Q: What does B3LYP-D4/C-PCM give for the first transition state in the aqueous cleavage of the Zr-O bond of Zr(OH)3-OZr(OH)3 (a cluster model of ZrO2) by HF (1 further explicit water, etchant at 1 mol/L, a path on which the metal first binds the new group; at this point: Zr-F forms and H transfer)?
A: The internuclear distance of the scissile Zr–O bond to the leaving group is 1.966 Å, the unsigned wavenumber of the imaginary mode is 82 cm⁻¹, the interatomic distance r(Zr-F) for the developing bond is 3.061 Å and the entering group–reaction centre–leaving group angle is 83 deg.

Task: estimate the B3LYP-D4/C-PCM result for the third transition state in the aqueous cleavage of the Zr-O bond of Zr(OH)3-OZr(OH)3 (a cluster model of ZrO2) by HF (no further explicit waters, etchant at 1 mol/L, a path on which the metal first binds the new group; at this point: Zr-O breaks).
Answer: internuclear distance of the scissile Zr–O bond to the leaving group 3.453 Å and unsigned wavenumber of the imaginary mode 65 cm⁻¹